Calculated properties

compound	system	method	remark	binding energy (positive if bound) relative to 2 separate atoms of interstitial H 5.5 Å into the amorphous InGa3Zn2O8 (Fermi level at the VBM of amorphous InGa3Zn2O8) [eV]
near-interface Ga vacancy with 2 added H in an amorphous Al₂O₃/amorphous InGa₃Zn₂O₈ stack	2.2 Å into the amorphous InGa3Zn2O8 from interface 1	r2SCAN	one site in one model; includes a wider rearrangement of the stack; not checked against measurements	-0.31